Simulation summary

Zr₂HfC in No. 15 by r2SCAN meta-GGA -> ΔHf -0.49 eV atom⁻¹
CdK₄As₂ in No. 166 by DFT (PBEsol) -> ΔHf -0.39 eV atom⁻¹
WSnS₄ in No. 187 by BEEF-vdW -> ΔHf -0.38 eV atom⁻¹
Sn₂Ge₃C in No. 8 by DFT (PBEsol) -> ΔHf 0.35 eV atom⁻¹
NbVPt2 in P4/mmm by DFT-LDA -> ΔHf -0.62 eV atom⁻¹
SbGaS₃ in No. 161 by DFT (PBEsol) -> ΔHf -0.38 eV atom⁻¹
In₂BiSbTe₆ in No. 6 by r2SCAN meta-GGA (remark: doubtful: it includes the strain energy of another functional's geometry) -> ΔHf -0.29 eV atom⁻¹
CdMg2Zn2S2Te3 in Cm by SOGGA -> ΔHf -0.63 eV atom⁻¹
LiNiP in P4/nmm by DFT (PBEsol) -> ΔHf -0.64 eV atom⁻¹
Al₃Sc₂ in No. 83 by optB88-vdW -> ΔHf -0.46 eV atom⁻¹
SrSe₃ in No. 7 by DFT-LDA (remark: doubtful: it includes the strain energy of another functional's geometry) -> ΔHf -0.97 eV atom⁻¹
VNbHfN₃ in No. 8 by HSE06 hybrid DFT (remark: doubtful: it includes the strain energy of another functional's geometry) -> ΔHf -1.22 eV atom⁻¹
GaInNiZr₆ in No. 174 by DFT-LDA (remark: doubtful: it includes the strain energy of another functional's geometry) -> ΔHf -0.35 eV atom⁻¹
IrPd3In4 in P4/mmm by r2SCAN-L (remark: doubtful: it includes the strain energy of another functional's geometry) -> ΔHf -0.41 eV atom⁻¹
V₃MoC₄ in No. 25 by DFT (PBEsol) -> ΔHf 0.21 eV atom⁻¹
ordered BaZn₂Al₀.₅Ga₀.₅Ge in No. 38 by r2SCAN+rVV10 -> ΔHf -0.41 eV atom⁻¹